Calculated properties

ordered Ga0.25Al0.75P (P-43m, No. 215), C_i, ordered alloy; DD-RSH-CAM (remark: a lower state may be missing; this method missed its lab check); (−1/−2) thermodynamic transition level above the valence band edge: 2.13 eV; (−1/−2) thermodynamic transition level below the conduction band edge: 0.33 eV
α-Al2O3, C_O, N↑ − N↓ equivalent to 0 μB at q = +6 and 1 μB at q = +5, higher-lying local minimum at q = +5; DD-r2SCAN (remark: it has rearranged away from the named sites; one charge is never the lowest (negative U); the same atoms are lower as another defect; an unsure charge correction); (+6/+5) thermodynamic transition level above the valence band edge: 3.71 eV; (+6/+5) thermodynamic transition level below the conduction band edge: 6.44 eV
interstitial Ni in amorphous Al2SiO5, averaged over the lowest-energy site in each cell; PBEsol on r2SCAN geometries (remark: not checked against measurements; a learned potential made the glass; inside a band); (+3/+2) thermodynamic transition level above the valence band edge: -0.76 eV
zircon-type ZrSiO4, Ru_i; G0W0@r2SCAN + r2SCAN relaxation energies (remark: a lower state may be missing; less sure for a partly filled d or f shell; an unsure finite-size correction; the host's gap may be too narrow; not converged with the cell's size; not checked against measurements); (+3/+2) thermodynamic transition level above the valence band edge: 2.13 eV
α-quartz SiO2 (P3221, No. 154), V_O–C_Si pair, N↑ − N↓ equivalent to 0 μB at q = +2 and 1 μB at q = +1, higher-lying local minimum at q = +1; HISS (remark: one charge is never the lowest (negative U); an unsure charge correction; this method missed its lab check); (+2/+1) thermodynamic transition level above the valence band edge: 5.10 eV; (+2/+1) thermodynamic transition level below the conduction band edge: 3.88 eV
4H-SiC, Mg_Si–C_Si pair, kk configuration on Si sites, total magnetic moment 1 μ_B for q = -1 and 0 μ_B for q = -2; r²SCAN (remark: this method missed its lab check); (−1/−2) thermodynamic transition level above the valence band edge: 1.20 eV; (−1/−2) thermodynamic transition level below the conduction band edge: 1.41 eV
m-HfO2, H_i–Ba_Hf pair, μ_tot(q = -2) = 1 μB, μ_tot(q = -3) = 0 μB; HSE06 (remark: one charge is never the lowest (negative U)); (−2/−3) thermodynamic transition level above the valence band edge: 2.49 eV; (−2/−3) thermodynamic transition level below the conduction band edge: 3.23 eV
ordered Mg0.25Zn0.75Se (P-43m, No. 215), Pt_Zn, ordered alloy; HSE06 (remark: spin-orbit coupling matters here, and is left out; less sure for a partly filled d or f shell; the host's gap may be too narrow); (+1/0) thermodynamic transition level above the valence band edge: 0.69 eV; (+1/0) thermodynamic transition level below the conduction band edge: 1.95 eV; (0/−1) thermodynamic transition level above the valence band edge: 1.62 eV; (0/−1) thermodynamic transition level below the conduction band edge: 1.02 eV